Task: estimate the PET-OMat-S (machine-learned potential) result for YNi3Si2 in P63/mmc, hexagonal.
Answer: single-crystal elastic constant C44 59.66 GPa and Poisson's ratio (Voigt–Reuss–Hill average) 0.322